rhombohedral Ca2HgI4 (space group R-3m), neutral Hg vacancy, 28-atom supercell, referenced to the pure elements | hybrid DFT (HSE06) (remark: doubtful: it includes the strain energy of another functional's geometry) | defect formation enthalpy ΔHf: -0.18 eV
Nb2WAlC2 (space group P63mc), neutral W-on-Al antisite, 48-atom cell, from the pure elements | PET-OMat-S (machine-learned potential) | defect formation enthalpy ΔHf: 1.66 eV
Ga3NAs2 (space group C2221), neutral N vacancy, 24-atom cell, from the pure elements | TM (remark: doubtful: it includes the strain energy of another functional's geometry) | defect formation enthalpy ΔHf: 2.03 eV
Ir3PtGe4 (space group Pm), neutral Pt vacancy, 32-atom cell, from the pure elements | DFT (r2SCAN) | defect formation enthalpy ΔHf: 1.54 eV
monoclinic AlAsSe3 (space group C2/m), neutral Se vacancy (next to 2 As), 30-atom supercell, referenced to the pure elements | rVV10 | defect formation enthalpy ΔHf: 1.32 eV
monoclinic Sr2ScRuO6 (space group C2/m), neutral O interstitial, 30-atom supercell, referenced to the pure elements | hybrid DFT (HSE06) (remark: not the ground state; doubtful: it includes the strain energy of another functional's geometry) | defect formation enthalpy ΔHf: 1.63 eV
monoclinic CoRuP2 (space group P2_1/m), neutral antisite P on the Ru sublattice, 32-atom supercell, referenced to the pure elements | SOGGA (remark: doubtful: it includes the strain energy of another functional's geometry) | defect formation enthalpy ΔHf: 2.26 eV
tetragonal SrIr2Si2 (space group I4/mmm), neutral Si vacancy, 45-atom supercell, referenced to the pure elements | r2SCAN-L (remark: doubtful: it includes the strain energy of another functional's geometry) | defect formation enthalpy ΔHf: 2.97 eV
tetragonal Pb7SeTe6 (space group I4/mmm), neutral Pb vacancy (site 3 of 4), 28-atom supercell, referenced to the pure elements | hybrid DFT (HSE06) (remark: doubtful: it includes the strain energy of another functional's geometry) | defect formation enthalpy ΔHf: 1.72 eV
Ga3Al2B3P8 (space group P222), neutral Al-on-B antisite (site 1 of 3), 32-atom cell, from the pure elements | PET-MAD-S 1.6 (machine-learned potential) | defect formation enthalpy ΔHf: -1.59 eV
trigonal Ga4NP3 (space group P3m1), neutral antisite P on the N sublattice, 32-atom supercell, referenced to the pure elements | hybrid DFT (HSE06) (remark: doubtful: it includes the strain energy of another functional's geometry) | defect formation enthalpy ΔHf: -1.42 eV
LiAl5O8 (space group P4332), neutral Al-on-Li antisite, 56-atom cell, from the pure elements | MACE-MPA-0 (machine-learned potential) | defect formation enthalpy ΔHf: 2.11 eV